Calculated properties

We ran r2SCAN on BaPt₄Zn₉ (I4/mcm) and found that its CIE L* is 84, its color coordinate a* is 2, its CIE 1976 b* coordinate is 9 and its chroma C* is 9.
When RhPd₆Au (P4/mmm) is calculated with r2SCAN, the CIE L* is 87, the color coordinate a* is 1, the CIE 1976 b* coordinate is 2 and the chroma C* is 3.
When La₇GaBi₂N₂ (I4/mmm) is calculated with r²SCAN+rVV10, the CIE L* is 67, the color coordinate a* is 2, the CIE 1976 b* coordinate is -3 and the chroma C* is 4.
We ran r²SCAN+rVV10 on CaIn₄SnS₈ (R3m) and found that its CIE L* is 55, its color coordinate a* is 1, its CIE 1976 b* coordinate is -7 and its chroma C* is 7.
We ran r2SCAN on Mg₃PtAg (Cmcm) and found that its CIE L* is 85, its color coordinate a* is 2, its CIE 1976 b* coordinate is 1 and its chroma C* is 2.
We ran r2SCAN on Sc₆PdGa₅ (Cmmm) and found that its CIE L* is 78, its color coordinate a* is 1, its CIE 1976 b* coordinate is 4 and its chroma C* is 4.
When Cu2AuZn5 (Fmmm) is calculated with r2SCAN, the CIE L* is 88, the color coordinate a* is -1, the CIE 1976 b* coordinate is 4 and the chroma C* is 4.
We ran r2SCAN on Ti₃Fe₂Ga (P4/mmm) and found that its CIE L* is 78, its color coordinate a* is 2, its CIE 1976 b* coordinate is 2 and its chroma C* is 3.
We ran r2SCAN on Mg₃Au₄Al₇ (C2/m) and found that its CIE L* is 86, its color coordinate a* is 0.00, its CIE 1976 b* coordinate is -2 and its chroma C* is 2.
We ran r2SCAN on LiFe6Ge4 (R-3m) and found that its CIE L* is 77, its color coordinate a* is 1, its CIE 1976 b* coordinate is 0.00 and its chroma C* is 1.
We ran r2SCAN on RhCu₂Zn₆ (C2/m) and found that its CIE L* is 83, its color coordinate a* is 0.00, its CIE 1976 b* coordinate is 0.00 and its chroma C* is 0.00.
When MoCu4 (I4/mmm) is calculated with r2SCAN, the CIE L* is 83, the color coordinate a* is 3, the CIE 1976 b* coordinate is 6 and the chroma C* is 7.